DFT results

loss of one H atom from adsorbed CHCH$_2$CH$_2$C to the Ru(0001) surface, leaving CCH$_2$CH$_2$C* and H* / harmonic transition-state theory on RPBE//rev-vdW-DF2 / log₁₀ of the forward rate constant k$_f$ (s⁻¹) at 200 °C 12.5 / log₁₀ of the forward rate constant k$_f$ (s⁻¹) at 300 °C 12.7 / log₁₀ of the forward rate constant k$_f$ (s⁻¹) at 400 °C 12.7 / common logarithm of the rate constant of the back reaction in s⁻¹ per site, at 300 °C and unit coverages 8.2
the gas-phase dissociation Ti(O)H → TiH + O / CCSD(T)//ωB97X-D3(BJ) (remark: not checked against measurements; some of this molecule's thresholds have a large triples correction) / energy required to break the bond at T = 0 K 7.26 eV
amorphous TiO$_2$ with 4.1 OH/nm², reaction C5H7O2* + H2O → Hacac + OH* at a full inhibitor layer of acetylacetone (enol) (bound by Hacac + OH* → C5H7O2* + H2O; 2.0 per nm²), 1.46 nm² surface unit cell / r²SCAN+rVV10 (remark: one patch of a glass that a learned potential made) / zero-point correction to the activation energy measured from the separated reactants 0.08 eV
gas-phase reaction Ca(OEt)2 → Ca(OH)(OEt) + C2H4 / r²SCAN-D4//PBE0-D3(BJ) (remark: not checked against measurements) / one-step enthalpic barrier at 298 K 254.7 kJ/mol
the gas-phase dissociative electron attachment e⁻ + AlH(NiPr2) → Al(NiPr2) + H⁻ / PBE0-D3(BJ)//ωB97X-D3(BJ) (remark: not checked against measurements) / thermochemical threshold at 0 K 1.18 eV
o-HfO$_2$ (Pca2₁, polar), (101) film, +2% epitaxial strain / r²SCAN+rVV10 / average QTAIM atomic charge of Hf 2.74 e / average QTAIM atomic charge of O -1.37 e
TaI* + H* → Ta* + HI* on the aluminum-terminated (110) surface of Al$_3$Ta / harmonic transition-state theory on rev-vdW-DF2 (remark: this method missed its lab check on barriers; a lower minimum lies just before the saddle) / 200 °C forward rate constant per site at unit coverages, log10(k/s⁻¹) -8.4 / 300 °C forward rate constant per site at unit coverages, log10(k/s⁻¹) -4.5 / 400 °C forward rate constant per site at unit coverages, log10(k/s⁻¹) -1.7
silicon, zinc interstitial (Zn$_{\mathrm{i}}$), with 1 × 10²⁰ cm⁻³ of charge-neutral defects / r²SCAN + T-matrix and Boltzmann transport (remark: this method missed its lab check) / mean phonon relaxation rate due to defect scattering at 1 THz 0.23 ns⁻¹ / mean phonon relaxation rate due to defect scattering at 1.5 THz 1.8 ns⁻¹ / mean phonon relaxation rate due to defect scattering at 2 THz 14 ns⁻¹ / mean phonon relaxation rate due to defect scattering at 3 THz 260 ns⁻¹ / mean phonon relaxation rate due to defect scattering at 4 THz 100 ns⁻¹ / mean phonon relaxation rate due to defect scattering at 6 THz 110 ns⁻¹
dissociation of adsorbed CH$_3$CH into adsorbed CH$_3$ and CH on the Al-terminated Al$_3$Ti(110) surface / optB88-vdW//rev-vdW-DF2 (remark: the same calculation in rev-vdW-DF2 missed its lab check) / activation energy (E$_a$) relative to the adsorbed reactant state 1.32 eV
bare MgO (100) substrate, surface Mg atom (bonded to 5 O, and to N of the adsorbate; 0.2 Å above the adsorbate-free surface's top heavy atom; one of 3 alike) beside intact adsorbed ZrCp(NMe2)3, adsorption density 0.71 nm⁻² / r²SCAN on r²SCAN+rVV10 geometries (remark: a bond of the surface opens) / ground-state QTAIM charge of Mg 1.68 e / Q$_{Bader}$ of Mg (final state, incl. core-hole charge) 2.25 e / peak-to-peak variation of the initial-state magnesium 2p3/2 shift among like atoms 0.14 eV
β-silicon nitride, oxygen–carbon complex (O$_{\mathrm{i}}$–C$_{\mathrm{N}}$), charge +2, C1 symmetry, local vibrational mode: the highest of 2, shared by the defect's O and C / RPBE at r²SCAN's lattice / harmonic vibrational frequency 1190 cm^-1
SiBrI$_2$ on Si-terminated C54-TiSi$_2$(111) / RPBE//rev-vdW-DF2 (remark: the same calculation in rev-vdW-DF2 missed its lab check) / formation energy with HBr(g), SiH$_4$(g), HI(g) and H$_2$(g) as reference species -2.10 eV